Task: estimate the r2SCAN meta-GGA result for ZrNbO4 in I41md.
Answer: bulk modulus 223 GPa

Task: estimate the r2SCAN meta-GGA result for SrLa2Pt in R3m.
Answer: unscreened plasma energy of free electrons 1.98 eV, least unscreened plasma energy over polarisations 1.70 eV, lowest plasmon 7.19 eV, plasmonic quality −ε1/ε2 at 633 nm 0.53, sunlight absorbed by an opaque piece 43 % and daylight through a 10 nm film 42 %

Q: What does r2SCAN meta-GGA give for NbMn3B2 in P6/mmm?
A: The quadrupole coupling size (Mn) is 59.7 MHz, the highest NQR line (Mn) is 17.5 MHz, the field gradient Vzz (B) is -0.92 ×10²¹ V/m², the field gradient's asymmetry (B) is 0.00, the quadrupole coupling size (B) is 0.904 MHz and the highest NQR line (B) is 0.452 MHz.

Q: What does HSE06 hybrid DFT give for RbLi2AsS4 in I-42m?
A: The computed band gap is 3.03 eV.

Q: What does r2SCAN+rVV10 give for C6H7ClN4O2 in C2/c?
A: The nearest neighbours (C–H) is 1.08 Å, the nearest neighbours (O–N) is 1.23 Å, the nearest neighbours (C–N) is 1.30 Å, the nearest neighbours (C–C) is 1.40 Å and the nearest neighbours (C–Cl) is 1.72 Å.

Q: What does HSE06 hybrid DFT give for alpha-Bi(SeO3)Cl?
A: The computed least direct gap is 4.85 eV, the computed band gap with spin-orbit coupling is 4.07 eV and the computed least direct gap with spin-orbit coupling is 4.10 eV.

Task: estimate the r2SCAN+rVV10 result for Rb2SrPb2S4 in C2/m.
Answer: computed band gap 1.61 eV

Q: What does r2SCAN+U give for CuCoGaF6 in P-31c?
A: The electron effective mass is 0.54 electron masses.